DFT results

At the HSE06 level, the Hg<sub>Sn</sub> defect in rutile tin dioxide (charge -1, spin 1/2, about C2h symmetry, nucleus: Sn with 6 O at 1.97 to 2.08 Å, 3.22 Å from the atom with the most spin, mean of 2 alike) (remark: the isotropic part lacks core polarization) shows a Fermi contact term of the ¹¹⁹Sn hyperfine interaction of 71.3 MHz and an axial component b of the tin-119 hyperfine tensor (A∥ = A<sub>iso</sub> + 2b) of -0.63 MHz.